Simulation summary

According to HSE06, an O vacancy near the interface of SiO2 on GaN(1-100) (4.5 Å into the amorphous SiO2 from interface 1, at a site bonded to 2 Si) (remark: one site in one model; a metastable level; this method missed its lab check; includes rebonding) has a vertical trap level above E_V of GaN, charge state +1 → 0 of 2.50 eV, an ionic relaxation energy in charge state 0 after a vertical transition from charge state +1 of 2.13 eV and a mass-weighted distortion ΔQ (+1/0) of 2.8 amu^½ Å.

According to HSE06, a near-interface Ga vacancy, HfO2 on (0001) GaN (depth 0.9 Å in GaN, interface 1 = Ga-polar (0001) GaN meeting HfO2, 3 N + 1 O nearest neighbours) (remark: one site in one model; a metastable level; this method missed its lab check) has a vertical trap level above E_V of GaN, charge state -1 → -2 of 2.35 eV, an ionic relaxation energy in charge state -2 after a vertical transition from charge state -1 of 0.71 eV, a vertical trap level above E_V of GaN, charge state -2 → -1 of 1.00 eV, an ionic relaxation energy in charge state -1 after a vertical transition from charge state -2 of 0.64 eV and a mass-weighted distortion ΔQ (-1/-2) of 2.3 amu^½ Å.

According to HSE06, a Ga vacancy near the interface of Al2SiO5 on GaN(0001) (6.1 Å into the GaN from interface 1, the Ga face, (0001), of GaN against Al2SiO5, at a site bonded to 4 N) (remark: one site in one model; a metastable level; the defect moves or rebonds away from this site; not converged with the cell's size; this method missed its lab check; includes rebonding) has a vertical trap level above E_V of GaN, charge state +3 → +2 of 2.13 eV, an ionic relaxation energy in charge state +2 after a vertical transition from charge state +3 of 1.08 eV, a vertical trap level above E_V of GaN, charge state +2 → +3 of -0.03 eV, an ionic relaxation energy in charge state +3 after a vertical transition from charge state +2 of 1.08 eV and a mass-weighted distortion ΔQ (+3/+2) of 4.8 amu^½ Å.

At the HSE06 level, a single nitrogen vacancy near the interface of fully strained Al0.5Ga0.5N on (0001)-oriented GaN (GaN (0001) Ga-face against Al0.5Ga0.5N, interface 1, 6.0 Å into Al0.5Ga0.5N, site bonded to 2 Al + 2 Ga) (remark: one site in one model; one charge is only metastable; this method missed its lab check) shows a vertical trap level above E_V of GaN, charge state -1 → 0 of 2.86 eV, an ionic relaxation energy in charge state 0 after a vertical transition from charge state -1 of 0.79 eV and a mass-weighted distortion ΔQ (0/-1) of 3.4 amu^½ Å.